First-principles data

Task: estimate the r2SCAN meta-GGA result for Sr$_3$Mg$_2$Al$_7$ intermetallic [R$\bar{3}$m, rhombohedral].
Answer: C$_{abs}$/V of a small sphere in water (400–700 nm) 14 μm²/μm³ and C$_{abs}$/V of a small sphere in water (700–1350 nm) 4.6 μm²/μm³